DFT results

According to GGA-PBEsol, the Zr3ZnN(110) surface (Cmcm, no. 63) (t_film = 6.4 Å) has a surface energy of 2.20 J/m². According to PET-MAD-S 1.6 (machine-learned potential), the (100) surface of LaPdSb2 (P4/nmm) (9.0 Å film) has a surface energy of 0.79 J/m². According to MACE-MPA-0+D3(BJ) (machine-learned potential), the thortveitite-type Ca2As2O7(110) surface (C2/m, no. 12) (t_film = 16.6 Å) (remark: doubtful: the cells may differ in a second way, such as a distortion that only some of them made, so their differences needn't come from the stated change) has a surface energy of 0.76 J/m². At the r2SCAN+D3(BJ)-ATM+SOC level, the TaNbWSi6(100) surface (Fmm2, no. 42) (t_film = 4.6 Å) (remark: doubtful: it includes the strain energy of another functional's geometry) shows a surface energy of 2.36 J/m².